- Hf5NbN6 (space group R32, no. 155), neutral niobium-on-hafnium antisite (site 2 of 2), 48-atom supercell: PBEsol density of states N(E) averaged over approximately E_F ± 0.4 eV 0.289 states/eV per atom
- TaSnS3Se (space group P3m1, no. 156), gallium atom occupying a tin lattice site, substituted fraction x = 1/4: rVV10 density of states N(E) averaged over approximately E_F ± 0.4 eV 0.402 states/eV per atom
- NbPdGe (space group P-62m, no. 189), neutral germanium-on-palladium antisite, 27-atom supercell: TM density of states N(E) averaged over approximately E_F ± 0.4 eV 0.640 states/eV per atom
- Ba2AgAu4Sb3 (space group C222, no. 21), platinum atom occupying a gold lattice site (site 3 of 3), substituted fraction x = 1/12: r2SCAN+SOC density of states N(E) averaged over approximately E_F ± 0.4 eV 0.297 states/eV per atom